First-principles data

Formula  Symmetry  Method  G<sub>VRH</sub> [GPa]  Hill Young's modulus E<sub>H</sub> [GPa]  Poisson's ratio from the Hill-averaged bulk and shear moduli  Polycrystalline P-wave velocity [km/s]  Transverse acoustic velocity v<sub>T</sub> in polycrystalline form [km/s]  Debye temperature (elastic) [K]
BaCaSn<sub>2</sub>O<sub>6</sub>  Fm-3m, no. 225  r2SCAN+D3(BJ)  103.3  258.5  0.251  7.022  4.048  562.6
Pb6S3Se2Te  C2/m  PET-MAD-S 1.6 (machine-learned potential)  22.21  55.60  0.251  2.951  1.700  182.4